β-Si3N4 (0001) with surface densities of 6.0 nm⁻² for NH2 and 6.0 nm⁻² for NH, surface N atom (bonded to H and Si, and to Si of the adsorbate; level with the adsorbate-free surface's top heavy atom) beside the adsorbed product of the step N-H* + N-SiCl3* → (N)2SiCl2* + HCl (earlier: SiCl4 binds at N-H and loses Cl as HCl), coverage 0.67 per nm²
functional: r2SCAN+rVV10
remark: the product may have lower forms
N-H bond distance: 1.01 Å
N-Si bond distance: 1.72 Å
nitrogen–silicon bond distance to the adsorbate: 1.67 Å

α-cristobalite SiO2(101) with 4.9 NH2 per nm², surface N atom (bonded to H and Si, and to Hf of the adsorbate; accepting an H bond from N; level with the adsorbate-free surface's top heavy atom) beside the adsorbed product of the step N-H* + Hf(NEtMe)4 → N-Hf(NEtMe)3* + HNEtMe, coverage 0.61 per nm²
functional: r2SCAN+rVV10
remark: one of several forms of this termination; the surface is metastable, as it has a lower form; the product may have lower forms
N-H bond distance: 1.02 Å
N-Si bond distance: 1.69 Å
nitrogen–hafnium bond distance to the adsorbate: 2.11 Å
H···A distance as acceptor A in N–H···A: 2.39 Å